Calculated properties

Crystal  System  Method  Remark  Bond length Ni-H [Å]  Shortest bond length Ni-Ni [Å]  Longest bond length Ni-Ni [Å]  Bond length Ni-N (to the adsorbate) [Å]
pristine Ni(111)  surface Ni atom (bonded to H and 9 Ni, and to N of the adsorbate; 0.2 Å above the adsorbate-free surface's top heavy atom) beside the adsorbed product of the step NH3 → NH2* + H* (NH3 dissociates at a bond to H), coverage 1.20 × 10¹⁴ cm⁻²  r2SCAN+rVV10  the product may have lower forms  1.72  2.45  2.59  1.94